DFT results

We ran PBE on ordered In₀.₆₂₅Al₀.₃₇₅N in P3m1 (under biaxial strain of -0.8% in the (0001) plane) and found that its atomic volume is 13.8 Å^3/atom.

We ran MACE-MPA-0 (machine-learned potential) on Ca₂Sn in P6₃/mmc and found that its atomic volume is 30.2 Å^3/atom.

We ran MACE-MPA-0 (machine-learned potential) on La3Ti2ScO9 in P4/mmm and found that its atomic volume is 12.7 Å^3/atom.

We ran PBEsol on Cd5ZnS2Se4 in P3m1 and found that its atomic volume is 26.1 Å^3/atom.

When KLaSn₂Se₆ in P4/mmm is calculated with PW91, the atomic volume is 30.9 Å^3/atom.

We ran PBEsol on Si₄C₃Ge in Cm (under uniaxial strain of -3% in the [100] direction) and found that its atomic volume is 12.4 Å^3/atom.

When Cd₂AsCl in P3m1 is calculated with PBE+D3(BJ), the atomic volume is 29.5 Å^3/atom.

When Ge₂Sc₂O₅ in P3̄m1 is calculated with LDA, the atomic volume is 12.4 Å^3/atom.